crystal, symmetry, system, theory, remark, result, expt.
Mg2SSe, I-42d, -3% biaxial strain in the (001) plane, TPSS, -, volume 24.3 A^3/atom, -
Nb3Pt2, I4/mmm, -, DFT (PBEsol), -, lowest zone-centre optic mode frequency (negative when imaginary) 74.55 cm-1, -
Ir2Cu, I4/mmm, -, DFT (LDA), -, volume 13.0 A^3/atom, -
tetradymite (Bi2Te2S), R-3m, +1.2% shear strain between [11-20] and [0001], r2SCAN+rVV10, -, lowest zone-centre optic mode frequency (negative when imaginary) 35.77 cm-1, -
Zn5Se4Te, I-4m2, +2% (100) biaxial strain, DFT (PBEsol), -, volume 24.0 A^3/atom, -
beta-Y2Si2O7, C2/m, "+1.5% biaxial strain in the (100) plane, other dimensions held", DFT (r2SCAN), -, "lowest zone-centre optic mode frequency (negative when imaginary) 114.2 cm-1; average ε∞ 3.045; n_avg (long-wavelength limit, mean over directions) 1.745", "unstrained Y2Si2O7 (phase not stated): refractive index 1.731 (at 589 nm, least principal value)"
Sr2Ca2Mg2AsP3, Cm, shear strain of +2.25% between the [001] and [010] directions, hybrid DFT (HSE06), -, lowest zone-centre optic mode frequency (negative when imaginary) 84.24 cm-1, -
Sn3PbF4Br4, Cm, -, r2SCAN+rVV10, -, ΔHf -1.78 eV per atom, -
Cs4ZnSb2, R-3m, -, DFT (r2SCAN), -, theoretical density 3.729 g/cm³; mean distance to the closest neighbouring atom 3.288 Å; length of lattice vector a 6.525 Å; lattice constant c 30.45 Å; Cs-site bond distance averaged over the first neighbor shell 4.281 Å, -
SrCaCdAsSb, Cmc21, -2% [100] uniaxial strain, DFT (PBEsol), without LO-TO splitting, maximum zone-center phonon frequency (no LO-TO splitting) 219 cm-1, -
AlNbMo4, P-3m1, -, PET-OMat-S (machine-learned potential), -, ΔHf -0.06 eV per atom, -
Be2Cd2S3Se, P3m1, -, DFT (PBEsol), -, average electron effective mass 0.18 m₀, -
RbPN2, I4/mcm, -, DFT (LDA), -, average electron effective mass 0.35 m₀, -
InGa6As5Sb2, Imm2, -1% (001) biaxial strain, DFT (r2SCAN), -, length of lattice vector a 4.102 Å; lattice parameter b 4.110 Å; lattice constant c 41.40 Å; theoretical density 5.478 g/cm³; mean distance to the closest neighbouring atom 2.511 Å; minimum first-shell distance around As 2.470 Å, -
C3BrN, P21/m, -, PET-MAD-S 1.6+D3(BJ) (machine-learned potential), -, shear modulus (VRH average) 5.57 GPa; E_VRH 14.53 GPa; Hill-averaged Poisson ratio 0.305, -
Ca2SiTe4, I-42m, -, DFT (PBEsol), -, volume 39.0 A^3/atom, -